Calculated properties

We ran HSE06@PBE on PbMg2SeTe2 (Imm2) (+1% uniaxial strain along [010]) and found that its calculated minimum direct energy gap is 2.179 eV.
We ran PBE0 on Hg₄MgSe₅ (No. 119) and found that its calculated minimum direct energy gap is 0.847 eV.
We ran PBE on Sn₂GePb (No. 156) (uniaxial strain ε = -3% along [0001]) and found that its density of states within about 0.2 eV of the Fermi energy is 0.170 states/eV per atom and its average Fermi velocity is 3.928 10⁵ m/s.
We ran PBEsol on an atomically thin sheet of PtSnS₂Te₂ (remark: doubtful) and found that its EA is 4.32 eV.
We ran WC on YInSc₂N₄ (No. 10) and found that its effective mass of electrons is 0.28 mₑ.
When NbTaVO₆ (No. 12) is calculated with SevenNet-0 (machine-learned potential), the bulk modulus is 166 GPa.
When SnLi₂ (No. 225) is calculated with vdW-DF-C09, the density of states within about 0.2 eV of the Fermi energy is 0.647 states/eV per atom, the average Fermi velocity is 6.549 10⁵ m/s, the direction-averaged Drude plasma frequency is 5.730 eV and the direction-averaged ρλ is 10.41 10⁻¹⁶ Ω m².
When NbBiLi₂O₆ (No. 83) is calculated with WC (remark: doubtful: it includes the strain energy of another functional's geometry), the formation energy per atom is -1.75 eV atom⁻¹.
We ran revPBE+D3(BJ) on wurtzite InSb (P63mc) (-1% biaxial strain in the (11-20) plane) and found that its E_strain is 1.667 meV/atom and its mean in-plane stress (negative in compression) is -0.782 GPa.
When Se₃Cl₂ (No. 14) is calculated with PBEsol+D3(BJ) (remark: doubtful), the hole effective mass (harmonic mean over directions) is 1.288 mₑ.
When BiSbTe₂ (No. 156) (+2.4% (0001) biaxial strain) is calculated with PBE+D3(BJ), the volume per atom is 33.0 Å³ per atom.
We ran PBE on Hf3Zr2N5 (R-3m) (-1.5% uniaxial strain along [010]) and found that its volume per atom is 11.8 Å³ per atom.
We ran PBE+D3(BJ) on Ti₂SeTe₃ (No. 156) and found that its C44 is 8.19 GPa and its Hill-averaged Poisson ratio is 0.346.
When B₂NP (No. 156) is calculated with PBEsol (remark: doubtful: the gap is so narrow that the bands may be inverted), the hole effective mass (harmonic mean over directions) is 0.322 mₑ.
We ran PET-OMat-S (machine-learned potential) on NbMo₂TiO₈ (No. 47) (remark: doubtful: it relaxed to a cell whose proportions differ from the given one's by over 8%) and found that its G_Hill is 67.13 GPa, its E_VRH is 181.3 GPa, its Hill-averaged Poisson ratio is 0.350, its isotropic aggregate V_P is 7.367 km s⁻¹, its polycrystalline shear wave velocity is 3.536 km s⁻¹ and its Debye temperature derived from elastic moduli is 518.9 K.
We ran r²SCAN on Ta₂LiKO₆ (No. 65) (remark: doubtful) and found that its hole effective mass (harmonic mean over directions) is 1.548 mₑ.
When Bi₄PO₄Cl (No. 12) is calculated with PBEsol (remark: doubtful: the gap is so narrow that the bands may be inverted), the hole effective mass (harmonic mean over directions) is 0.379 mₑ.
We ran PBE on Co (Fm-3m) and found that its total magnetic moment per atom is 1.67 Bohr magnetons per atom. When Co (Fm-3m) is measured, the saturation moment per atom is 1.7 μB (fcc, bulk phase value).
We ran PBEsol on Al₂In₂Eu (No. 44) and found that its calculated density is 6.109 g/cm^3, its nearest-neighbor distance averaged over all atoms is 2.810 angstrom, its a-axis lattice constant is 4.507 angstrom, its unit-cell edge length b is 4.566 angstrom, its unit cell dimension c is 11.51 angstrom and its ⟨d_NN⟩ (Eu site, 16-fold coordination) is 3.562 angstrom.
When AuAgSe (No. 63) is calculated with optB88-vdW (remark: doubtful: it relaxed to a cell whose proportions differ from the given one's by over 8%), the volume per atom is 22.1 Å³ per atom.
When Ga₂Co₃Fe₃C (No. 99) (at 4.5 gigapascals) is calculated with PBE, the relative volume variation is -2.341 %.
When NiPdPt₂Fe₂ (No. 8) (+3.6% [100] uniaxial strain, lateral dimensions fixed) is calculated with PET-OMat-S (machine-learned potential), the E_strain is 4.410 meV/atom and the tension-positive uniaxial stress is 1.131 GPa.
We ran PBE on GaIn₂LuO₆ (No. 146) and found that its volume per atom is 12.6 Å³ per atom.
We ran PBE on V₄TiSi₃ (No. 140) (-1.5% (001) biaxial strain) (remark: doubtful: the average over energy may be far from the value at the Fermi level itself, and can even change the other way) and found that its density of states within about 0.4 eV of the Fermi energy is 0.861 states/eV per atom.
We ran PET-OMat-S (machine-learned potential) on NiPt₂Co (No. 8) (-1.5% [100] uniaxial strain, lateral dimensions fixed) and found that its E_strain is 3.160 meV/atom and its tension-positive uniaxial stress is -5.105 GPa.
We ran AM05+SOC on orthorhombic IrSi and found that its calculated energy band gap is 0.00 eV.
When MoSiC₂ (No. 156) is calculated with PBEsol (remark: doubtful: the average over energy may be far from the value at the Fermi level itself, and can even change the other way), the density of states within about 0.2 eV of the Fermi energy is 0.305 states/eV per atom.
We ran PET-MAD-S 1.6 (machine-learned potential) on YSc2AlN4 (I4/mmm) and found that its volume per atom is 11.6 Å³ per atom.
We ran PBE on Pt₃CoGeSi₃ (No. 6) (+2% (010) biaxial strain) and found that its a-axis lattice constant is 5.618 angstrom, its unit-cell edge length b is 3.486 angstrom, its unit cell dimension c is 6.125 angstrom, its calculated density is 11.09 g/cm^3, its nearest-neighbor distance averaged over all atoms is 2.397 angstrom and its minimum first-shell distance around Ge is 2.385 angstrom.
We ran r²SCAN on HfSi₂ (No. 71) and found that its density of states within about 0.2 eV of the Fermi energy is 0.485 states/eV per atom, its average Fermi velocity is 6.482 10⁵ m/s and its relative energy E_rel (reference: Fddd structure) is 194.5 meV/atom.
When SnSi₂Ge₃ (No. 119) is calculated with r²SCAN, the bulk modulus is 73 GPa.
When Al₈Co₄Hf (No. 139) (+3% (110) biaxial strain) is calculated with PBEsol, the a-axis lattice constant is 8.399 angstrom, the unit cell dimension c is 5.159 angstrom, the calculated density is 5.757 g/cm^3, the nearest-neighbor distance averaged over all atoms is 2.511 angstrom, the minimum first-shell distance around Hf is 2.806 angstrom and the distance from Hf to its farthest first-shell neighbor is 3.301 angstrom.